Simulation summary

Formula; Space group; observed; Method; Result
SrPb2Se3; P-3m1; -; r2SCAN, of the electrons alone, at long wavelengths; "birefringence 0.254; refractive index 3.070"
KVBr6; C2/c; -; r2SCAN, of the electrons alone, at long wavelengths; "birefringence 0.672; refractive index 3.269"
BiLiSe2; I4_1/amd; -; r2SCAN, of the electrons alone, at long wavelengths; "birefringence 1.926; refractive index 4.669"
thallium(I) tetrafluoroborate (TlBF4); I4_1/amd; -; HSE06, of the electrons alone, at long wavelengths; "birefringence 0.005; refractive index 1.473"
TlNbI6; R-3; -; r2SCAN, of the electrons alone; "birefringence 0.109; refractive index 3.252"
ScLiTe2; P-3m1; -; r2SCAN, of the electrons alone, at long wavelengths; "birefringence 0.436; refractive index 3.116"
LiBF4; P63; -; r2SCAN, of the electrons alone, at long wavelengths; "birefringence 0.002; refractive index 1.244"
AuKSe; Pmma; -; r2SCAN, of the electrons alone, at long wavelengths; "birefringence 0.767; refractive index 2.162"
KAsTe2; R-3m; -; r2SCAN, of the electrons alone, at long wavelengths; "birefringence 1.795; refractive index 3.752"
TlSbO3; Fd-3m; -; r2SCAN, of the electrons alone, at long wavelengths; "birefringence 0.000; refractive index 2.450"
MgKP; P4/nmm; -; r2SCAN, of the electrons alone, at long wavelengths; "birefringence 0.221; refractive index 2.310"
zincblende lithium fluoride; -; LiF (Fm-3m): refractive index 1.327 (at 5000 nm); r2SCAN, of the electrons alone, at long wavelengths; "birefringence 0.000; refractive index 1.355"
AlLiCs2F6; P-3m1; -; r2SCAN, of the electrons alone, at long wavelengths; "birefringence 0.014; refractive index 1.466"
BiLuCa2O6; R-3; -; r2SCAN, of the electrons alone; "birefringence 0.014; refractive index 2.071"
Ge4Si; I41/a; -; r2SCAN, of the electrons alone, at long wavelengths; "birefringence 0.002; refractive index 3.862"
CuLaGeTe2Se; Cmcm; -; r2SCAN, of the electrons alone, at long wavelengths; "birefringence 0.212; refractive index 3.833"
SnIn3La3Te7; R3; -; r2SCAN, of the electrons alone, at long wavelengths; "birefringence 0.073; refractive index 3.520"
MoNbCsO6; Ima2; -; HSE06, of the electrons alone, at long wavelengths; "birefringence 0.188; refractive index 2.034"
cubic perovskite barium metasilicate; -; BaSiO3 (P212121): refractive index 1.67; HSE06, of the electrons alone, at long wavelengths; "birefringence 0.000; refractive index 2.030"
Au3K3P2; R-3m; -; r2SCAN, of the electrons alone, at long wavelengths; "birefringence 0.744; refractive index 2.810"
TaNa7As4; P-43m; -; r2SCAN, of the electrons alone, at long wavelengths; "birefringence 0.000; refractive index 2.386"
LaLiTe2; P2_1/c; -; r2SCAN, of the electrons alone, at long wavelengths; "birefringence 0.127; refractive index 2.823"
HgLiB3O6; P2_1/c; -; HSE06, of the electrons alone, at long wavelengths; birefringence 0.217
Zr2NaH3O3; R3m; -; r2SCAN, of the electrons alone, at long wavelengths; "birefringence 0.111; refractive index 2.161"
ScCa2LiSe4; Cmmm; -; r2SCAN, of the electrons alone, at long wavelengths; "birefringence 0.151; refractive index 2.425"
Mg9Se8I2; R-3m; -; r2SCAN, of the electrons alone, at long wavelengths; "birefringence 0.054; refractive index 2.321"
TlPt2S3; P-3m1; -; r2SCAN, of the electrons alone, at long wavelengths; birefringence 0.389
GaTeCl; Pnnm; -; r2SCAN, of the electrons alone; "birefringence 0.527; refractive index 2.346"
Zr(OH)2F2·5H2O; P2/c; -; r2SCAN, of the electrons alone, at long wavelengths; "birefringence 0.061; refractive index 1.551"
Zr2O5C2N2; P-1; -; r2SCAN, of the electrons alone, at long wavelengths; "birefringence 0.305; refractive index 1.855"
CoTeCl; C2/m; -; r2SCAN, of the electrons alone; "birefringence 0.882; refractive index 3.190"
SrC4O4; P4/m; -; r2SCAN, of the electrons alone, at long wavelengths; "birefringence 0.368; refractive index 1.745"